Calculated properties

Crystal, Space group, Functional, Result
B2 C2 Mg1, Pnnm, derived from diffusion Monte Carlo on cohesion (with LDA's fixed nodes) and from the RPA on formation and cohesion (on r²SCAN's orbitals), amount by which the random phase approximation underestimates the cohesive energy 0.34 eV atom⁻¹
Mo7 Si3, P-1, DFT (r2SCAN), V/N 14 Å3/atom
Ca1 O3 Zn2, Cmc21, DFT (r2SCAN), V/N 13 Å3/atom
SrZnSn, P63/mmc, DFT (r2SCAN), formation energy per atom -0.6 eV atom⁻¹